First-principles data

Q: What does r²SCAN give for the (111) surface of Ta4Ni2N (Fd-3m) (no spin)?
A: The surface energy γ is 2.82 J/m2.

Task: estimate the RPBE result for the (10-10) surface of Ni6ZnSb (P-6m2) (remark: on the NiZn side of (10−10), C next to Ni, O to Ni and Zn).
Answer: DFT-RPBE CO dissociation barrier starting from the gas-phase molecule 0.90 eV, ΔE‡(CO* dissociation, RPBE) 2.53 eV, DFT-RPBE transition state energy for dissociative chemisorption of CO 0.90 eV and RPBE energy of CO fragments coadsorbed on neighboring sites -0.95 eV

Task: estimate the B3LYP result for Cd₁₅BiSe₁₆ (Im3̄m).
Answer: E_f -0.55 eV atom⁻¹

Q: What does HSE give for MgAg₂SiSe₄ (I4̄)?
A: The magnetization M is 0.00 μB/atom.

Q: What does r²SCAN give for TiAl3-type Ga₃Nb?
A: The bulk modulus is 137 GPa.

Task: estimate the r2SCANh result for Zn₈TeO₁₅ (R3).
Answer: calculated band-gap energy 2.87 eV

Task: estimate the the study of a defect (r2SCAN, against HSE06's band edges) result for Sᵢ in monoclinic MoY₂O₆.
Answer: defect formation enthalpy at mid-gap E_F under the growth conditions most favourable to the defect 2.57 eV and ΔE_f of the interstitial (E_F at mid-gap, μ of the pure element) 2.36 eV

Q: What does r2SCAN+rVV10 give for ilmenite-type TlSbO₃ (R3̄)?
A: The E_exfol is 17.1 meV/Å^2.